First-principles data

crystal & space group & functional & remark & energy of mixing ΔE$_{mix}$ (reference states: Ta$_3$Ti$_5$Si$_8$ and Ta$_3$Hf$_5$Si$_8$, both in space group Pmm2) [meV atom⁻¹] \\
\hline
Ta3HfTi4Si8 & Pmm2 & DFT-r2SCAN & doubtful: it includes the strain energy of another functional's geometry & 8.188 \\